## BAs (F4̄3m), strained along the (100) plane normal, no lateral cell relaxation
r2SCAN results
small-strain constrained modulus: 287 GPa

## AlAs (F4̄3m), strained along the (111) plane normal, no lateral cell relaxation
r2SCAN results
small-strain constrained modulus: 154 GPa